1. InGaZnO₄ in a low-density amorphous state at 5.24 g/cm³, H atom (neighbours Zn at 1.59 Å (which has 3 O), Zn at 1.65 Å (3 O); nearest O at 2.55 and 2.62 Å) at an O vacancy holding one H (charge -1; as H on metal; the missing O was bonded to 1 Ga and 2 Zn; nearest metals Zn at 1.6 Å, Ga at 1.7 Å, Zn at 2.1 Å, Zn at 2.8 Å and Zn at 3.7 Å): LAK on r2SCAN geometries (remark: such values missed their lab check, which had only other elements; a learned potential made the glass; it may ionize in a larger cell; metals trap two of the electrons, and in HSE06 such forms are almost never as stable as charge +1) C_Q(²H) 0.079 MHz, EFG asymmetry parameter η 0.42
2. rutile TiO₂ with 1 Ti replaced by Mg and 2 by Ta in a supercell of 16 formula units, most stable configuration found, cell and ions fully relaxed, Cm symmetry: HSE06 on r2SCAN+rVV10 geometries (remark: not checked against measurements; the rutile cell can't hold a distortion that may lower it) calculated band gap 3.40 eV
3. a-HfO₂ with a surface OH coverage of 6.7 per nm², reaction C6H13S* + H* → HexSH at a full inhibitor layer of hexanethiol (bound by HexSH + OH* → C6H13S* + H2O; 4.2 per nm²), surface cell area 1.19 nm²: transition-state theory on HSE06-D3(BJ)//r2SCAN+rVV10 (remark: r2SCAN+rVV10 missed its lab check on layers' densities and losses; one patch of a glass that a learned potential made; the loss may only thin the layer) log10 of the site-normalized net reaction rate in s⁻¹ at 150 °C, with competing channels neglected 3.9, log10 of the site-normalized net reaction rate in s⁻¹ at 250 °C, with competing channels neglected 6.8, log10 of the site-normalized net reaction rate in s⁻¹ at 350 °C, with competing channels neglected 8.7, log10 of the site-normalized net reaction rate in s⁻¹ at 450 °C, with competing channels neglected 9.9
4. 4H-SiC, Fᵢ–O_C complex, 4H polytype, charge 0, spin 1/2, on the quasi-cubic site of C, about Cs symmetry, nucleus: C with 4 Si at 1.87 to 1.89 Å, 4.46 Å from the atom with the most spin, mean of 2 alike: PBEsol on HSE06 geometries isotropic ¹³C hyperfine coupling constant 34.2 MHz, anisotropic ¹³C HFC A_aniso (A∥ = A_iso + 2A_aniso) 0.88 MHz, ∫(ρ↑ − ρ↓) dV over the atom's Voronoi cell 0.013 electrons
5. free-OH-terminated a-SiO₂ with 4.1 HCl/nm² adsorbed (rearranged structure), removal of one surface atom as SiCl4(g), 1.45 nm² supercell: RPBE//r2SCAN+rVV10 (remark: not checked against measurements; a rebuilt layer, which a real surface needn't reach; an upper bound; one patch of a glass that a learned potential made) E_removal (easiest site found, any ligands from the surface) 4.66 eV
6. gaseous Mn(O2CH)2⁻, septet, anion of: bis(formato)manganese: ωB97X-D3(BJ) (remark: a ground state's spin is unsure) length of the shortest bond between central Mn and ligand O 2.199 Å, longest Mn(center)–O(ligand) distance 2.370 Å, smallest O–Mn–O bond angle 58 degrees, ∠(O–Mn–O)_max 132 degrees
7. V_Si near the interface of 4H-SiC with SiO₂ on both polar c-plane faces, C-coordinated site (CN = 4) in 4H-SiC, d = 6.4 Å from interface 2, (0001̄) C face in contact with SiO₂: TASK (remark: one site in one model; a metastable level in HSE06; the defect moves or rebonds away from this site; a broken-symmetry spin state; the same calculation in HSE06 missed its lab check) trap energy E_T − E_V for the +1/0 transition, with E_V of 4H-SiC 1.93 eV, trap energy E_T − E_V for the 0/-1 transition, with E_V of 4H-SiC 0.85 eV
8. HfO₂/SiO₂ (IL)/Si(001), O atom (bonded to 2 Si at 1.62 Å with an angle of 147°; 3.3 Å from the defect's centre; 2.5 Å into the amorphous SiO2 from the Si/SiO2 interface at the channel's upper face) at a Si dangling bond (backed by two Si and one O) with added OH (charge 0; 0.2 Å into the amorphous SiO2 from the Si/SiO2 interface at the channel's upper face) in a stack: PBEsol ΔSCF on HSE06 geometries (remark: atoms' shifts narrowly missed their lab check; one small model of the interface) O 1s BE shift vs. the mean BE inside defect-free a-SiO₂ on the channel's top surface 0.15 eV, initial-state part of the O 1s shift (relative to the mean line inside the amorphous SiO2 on the channel's upper face without the defect) 0.16 eV, final-state (screening) part of the O 1s shift (relative to the mean line inside the amorphous SiO2 on the channel's upper face without the defect) -0.01 eV